First-principles data

| Crystal | Symmetry | Functional | Magnetic moment [μB/atom] |
|---|---|---|---|
| CaScBi | P4/nmm | r2SCAN+rVV10 | 0.0 |
| Ba2 Ca3 Cu4 O12 Tl2 | #139 | r2SCAN+U | 0.0 |
| Cr-Fe compound Cr$_3$Fe | #10 | r2SCAN | 0.0 |
| Ba2MnSi2O7 | P-421m | r2SCAN+U | 0.0 |
| barium plutonium fluoride (BaPuF$_5$) | #123 | r2SCAN+U | 0.0 |
| quadruple perovskite CeCu3Mn4O12 | - | r2SCAN+U | 0.6 |
| Cu3MnS4 | Pmn21 | r2SCAN | 0.3 |
| gallium chromium telluride (Ga$_2$CrTe$_4$) | #164 | r2SCAN+rVV10 | 0.5 |